In3Al2YTe6 (C2/m)
functional: PET-OMAD-S (machine-learned potential)
θD^el: 184.9 K

Al3Cu4Ir3 (P2/m)
functional: DFT-PBEsol
θD^el: 325.3 K

Rh6ZrSc5 (Cmmm)
functional: DFT-PBEsol
θD^el: 346.0 K

Rh3Li2NaS6 (R-3)
functional: DFT-HSE06
θD^el: 387.5 K

NiUSrBaO6 (F-43m)
functional: DFT-PBEsol
θD^el: 371.7 K

CuNaRbSb (P21/m)
functional: DFT-PBEsol
θD^el: 162.5 K

Ti4Cu3 (P6/mmm)
functional: DFT-PBEsol
θD^el: 403.7 K

MoCa2O5 (C2)
functional: DFT-PBEsol
θD^el: 395.3 K

Ag2Au3Pt2 (C2/m)
functional: DFT-PBEsol
θD^el: 211.1 K

HgZnSe2 (Cm)
functional: SevenNet-0+D3(BJ) (machine-learned potential)
θD^el: 156.9 K

La4Y2C3Se3 (C2/m)
functional: PET-OMat-S (machine-learned potential)
θD^el: 323.8 K

CaSrBa2Li4P4 (C2/m)
functional: DFT-r2SCAN
θD^el: 368.7 K